Computed values

trigonal TaZr2S5Se in P3m1 | HSE06+D3(BJ) | formation energy from the elements: -1.44 eV atom⁻¹
tetragonal ZrCrAu8 in P4/m | PET-OMat-S (machine-learned potential) | formation energy from the elements: -0.22 eV atom⁻¹